U2S3I2 (C2/m) by r2SCAN+rVV10 shifted to the HSE06 gap → calculated absorption edge offset above E_g 0.45 eV, direct absorption edge (α = 10 μm⁻¹) 1.49 eV, α at 589 nm (direct transitions only) 16 per μm, photovoltaic efficiency limit of a 0.5 μm film from direct optical transitions 19.9 %
PuEr2Cs2S6 (C2/m) by r2SCAN+rVV10 shifted to the HSE06 gap (remark: 4f levels left out) → calculated absorption edge offset above E_g 0.09 eV, direct absorption edge (α = 10 μm⁻¹) 3.16 eV, α at 589 nm (direct transitions only) 0.00 per μm, photovoltaic efficiency limit of a 0.5 μm film from direct optical transitions 12.7 %